Simulation summary

1. CuCl adsorbate on the Al termination of θ-CuAl2(001) with an existing chlorine adlayer of 5.5 atoms nm⁻², supercell area of 1.46 nm²: optB88-vdW//rev-vdW-DF2 (remark: the same calculation in rev-vdW-DF2 missed its lab check on clean surfaces; the layer rearranges into a higher form than its reference, and a lower one may exist; an adsorbed state may be short-lived) change in adsorption energy from the clean surface (positive if weaker) 0.62 eV
2. adsorbed atomic H on (0001)-oriented ruthenium precovered with 1.9 × 10¹⁴ EtCp ligands/cm², supercell area of 1.59 nm²: r2SCAN+rVV10//rev-vdW-DF2 (remark: the same calculation in rev-vdW-DF2 missed its lab check on clean surfaces; the clean surface's cell may differ in width) change in adsorption energy from the clean surface (positive if weaker) 0.01 eV